Calculations on anatase-phase TiO2 doped with 1 Ti-site and 1 interstitial Mg per 16-formula-unit cell (lowest arrangement found, stress-free, space group Pmm2, the ideal anatase cell's axes a ≤ b, single domain at 0 K and fixed strain) with PBEsol (remark: the same calculation in r2SCAN+rVV10 missed its lab check; the cell is polar, so this may be a frozen ferroelectric's response) yield an εr along a between E = −1 and +1 MV/cm of 87.2, an induced dipole moment per unit volume along a at 1 MV/cm of 7.63 μC cm⁻² and an a-axis stored energy density U at 1 MV/cm of 3.24 J/cm³.

Calculations on perovskite CaTiO3 with 1 Al for Ti and 1 F for O in 8 formula units (lowest arrangement found, stress-free, space group P1, pseudocubic axes a ≤ b ≤ c, single domain at 0 K and fixed strain) with PBEsol (remark: the same calculation in r2SCAN+rVV10 missed its lab check; seems to include a switch that may be irreversible; the cell is polar, so this may be a frozen ferroelectric's response; r2SCAN+rVV10 overestimates undoped CaTiO3's permittivity) yield a secant permittivity along c between ±1 MV/cm of 157, a change in c-axis polarization on applying 1 MV/cm along c with the stiffer polarity of 8.27 μC cm⁻², a volumetric energy density stored at a c-axis bias of 1 MV/cm of the stiffer polarity of 3.43 J/cm³, a P_ind (1 MV/cm, c axis, softer polarity) of 19.35 μC cm⁻² and an energy storage density at 1 MV/cm in the softer direction along the c axis of 6.55 J/cm³.

Calculations on anatase TiO2 with 3 Ti replaced by Sn in a supercell of 8 formula units (single SQS, zero stress, space group P2, ideal anatase axes with a ≤ b, single domain at 0 K and constant strain) with LDA (remark: the same calculation in r2SCAN+rVV10 missed its lab check) yield a large-signal permittivity along b over ±1 MV/cm of 35.0, a P_ind along b (E = 1 MV/cm, stiffer sense) of 2.99 μC cm⁻², a stored energy density ∫E dP from 0 to 1 MV/cm along b, on the stiffer side of the P–E curve of 1.48 J/cm³, an induced polarization ΔP at E = 1 MV/cm in the more polarizable sense of b of 3.02 μC cm⁻² and a stored energy density U under an electric field of 1 MV/cm in the more polarizable sense along b of 1.48 J/cm³.

Calculations on a periodic (111) heterostructure of alternating SrTiO3 and BaTiO3 perovskite layers (alternating 1 and 3 cation layers, zero-stress cell, space group R3m, pseudocubic axes a ≤ b ≤ c, single domain, 0 K, constant strain) with r2SCAN+rVV10 with PBEsol's Born charges and ε∞ (remark: this method missed its lab check; the cell is polar, so this may be a frozen ferroelectric's response; omits the quantum motion that keeps real SrTiO3 non-polar) yield an out-of-plane dielectric constant between fields of ±1 MV/cm of 40.4, a polarization induced by 1 MV/cm (normal to the layers, in the stiffer sense) of 3.20 μC/cm², an energy density stored at 1 MV/cm (normal to the layers, in the stiffer sense) of 1.56 J/cm³, a polarization induced by 1 MV/cm (normal to the layers, in the softer sense) of 3.77 μC/cm² and an energy density stored at 1 MV/cm (normal to the layers, in the softer sense) of 1.93 J/cm³.

Calculations on rutile TiO2 ((110) film at -2% biaxial strain, space group Imma, the ideal rutile cell's axes a ≤ b, single domain at 0 K and fixed strain) with LDA (remark: the same calculation in r2SCAN+rVV10 missed its lab check; the field probably drives it into or near another form; undoped rutile TiO2 comes out much too soft) yield an out-of-plane dielectric constant between fields of ±1 MV/cm of 295, an induced polarization along the film normal at E = 1 MV/cm of 26.06 μC cm⁻² and an energy-storage density W at 1 MV/cm normal to the film of 14.40 J/cm³.

With PBEsol, we obtain for rutile-phase TiO2 containing 2 Al in place of Ti and 1 vacant O site per 8 formula units (configuration: lowest energy found, film: (110) pseudomorphic on IrO2, space group: Cm, axes: ideal rutile with a ≤ b, single domain, 0 K, fixed strain) (remark: the same calculation in r2SCAN+rVV10 missed its lab check; the cell is polar, so this may be a frozen ferroelectric's response; undoped rutile TiO2 comes out much too soft) an out-of-plane dielectric constant between fields of ±1 MV/cm of 30.1, an out-of-plane induced polarization at 1 MV/cm (stiffer sense) of 2.48 μC cm⁻² and an electrostatic energy density stored at 1 MV/cm in the dielectrically stiffer direction along the film normal of 1.23 J/cm³.

With LDA, we obtain for rutile-phase TiO2 containing 2 Al in place of Ti and 1 vacant O site per 8 formula units (P1 configuration, lowest in energy of those found, (100) film with biaxial strain η = +2%, ideal rutile setting, single domain at T = 0 K and constant strain) (remark: the same calculation in r2SCAN+rVV10 missed its lab check; undoped rutile TiO2 comes out much too soft) an out-of-plane dielectric constant between fields of ±1 MV/cm of 29.3, an out-of-plane induced polarization at 1 MV/cm (stiffer sense) of 2.44 μC cm⁻² and an electrostatic energy density stored at 1 MV/cm in the dielectrically stiffer direction along the film normal of 1.21 J/cm³.

Calculations on a superlattice of alternating rutile TiO2 and ZrO2 layers in the (101) orientation (alternating 2 and 1 cation planes, relaxed to zero stress, space group P21/c, ideal rutile axes, single-domain response at constant strain and 0 K) with PBEsol (remark: the same calculation in r2SCAN+rVV10 missed its lab check; the rutile cell can't hold a distortion that may lower it; undoped rutile TiO2 comes out much too soft) yield an out-of-plane dielectric constant between fields of ±1 MV/cm of 105, an electric-field-induced polarisation along the stacking direction at 1 MV/cm of 9.24 μC cm⁻² and a capacitive energy density with an electric field of 1 MV/cm across the layers of 4.53 J/cm³.

With LDA, we obtain for rocksalt MgO with 3 Mg replaced by Be in a supercell of 16 formula units (one special quasirandom structure, stress-free geometry, space group P1, pseudocubic a ≤ b ≤ c, mechanically clamped single domain at 0 K) (remark: not checked against measurements; r2SCAN+rVV10 misses the rise in permittivity seen in real (Be,Mg)O films) a large-signal permittivity along b over ±1 MV/cm of 10.4, an induced dielectric polarization P_ind (E ∥ b, 1 MV/cm) of 0.83 μC cm⁻² and an energy stored per unit volume in a 1 MV/cm field parallel to b of 0.42 J/cm³.

With LDA, we obtain for rutile TiO2 ((100) film strained 50% of the way to the lattice of RhO2, space group Pnnm, the ideal rutile cell's axes, single domain at 0 K and fixed strain) (remark: the same calculation in r2SCAN+rVV10 missed its lab check; functionals disagree on whether it's polar; undoped rutile TiO2 comes out much too soft) an out-of-plane dielectric constant between fields of ±1 MV/cm of 244, an induced polarization along the film normal at E = 1 MV/cm of 21.55 μC cm⁻² and an energy-storage density W at 1 MV/cm normal to the film of 9.06 J/cm³.

Calculations on a superlattice of alternating rutile TiO2 and GeO2 layers in the (110) orientation (3 and 1 cation planes in turn, stress-free, space group Pmmm, the ideal rutile cell's axes a ≤ b, single domain at 0 K and fixed strain) with LDA (remark: the same calculation in r2SCAN+rVV10 missed its lab check; undoped rutile TiO2 comes out much too soft) yield an out-of-plane dielectric constant between fields of ±1 MV/cm of 47.1, an electric-field-induced polarisation along the stacking direction at 1 MV/cm of 4.08 μC cm⁻² and a capacitive energy density with an electric field of 1 MV/cm across the layers of 2.04 J/cm³.

With LDA, we obtain for rutile TiO2 ((101) film clamped to the lattice of IrO2, space group P21/c, the ideal rutile cell's axes, single domain at 0 K and fixed strain) (remark: the same calculation in r2SCAN+rVV10 missed its lab check; undoped rutile TiO2 comes out much too soft) an out-of-plane dielectric constant between fields of ±1 MV/cm of 223, an induced polarization along the film normal at E = 1 MV/cm of 19.68 μC cm⁻² and an energy-storage density W at 1 MV/cm normal to the film of 9.04 J/cm³.